Simulation summary

r2SCAN+rVV10//rev-vdW-DF2 run on an adlayer of atomic F on Al-terminated D023-ZrAl3(110), 1.47 nm² cell (remark: not checked against measurements) finished: E_form per adsorbate (mean, 0.7 nm⁻², F2(g) reference) = -4.82 eV, E_form per adsorbate (mean, 2.0 nm⁻², F2(g) reference) = -4.83 eV
PBE0-D3(BJ)//ωB97X-D3(BJ) run on insertion BBr3(g) + SiHCl(g) → BBr2SiHBrCl(g) finished: ΔH of reaction at 298 K = -218.3 kJ/mol